Computed values

crystal & case & theory & remark & activation energy of the reverse reaction starting from the adsorbed products [eV] \\
\hline
Si(110):F (1 F per top Si) & etch step (*Si)SiF3 → *SiF + SiF2(g) (SiF2 leaving; once the site has reacted with 2 F2), 1.25 nm² cell & RPBE//r2SCAN+rVV10 & r2SCAN+rVV10 missed its lab check on barriers; may include the relief of strain in an etched pit & 1.08 \\